Calculated properties

## Bi2SrS4 [R3m]
SG4 results
remark: doubtful: it includes the strain energy of another functional's geometry
heat of formation: -0.63 eV/atom

## Ni3ZrGe4 [Pm]
DFT-PBEsol results
heat of formation: -0.32 eV/atom

## NiLuC2 [P4/nmm]
DFT (r2SCAN) results
heat of formation: -0.41 eV/atom

## Nb2Ru2GeSi [Pmc21]
DFT (r2SCAN) results
heat of formation: -0.60 eV/atom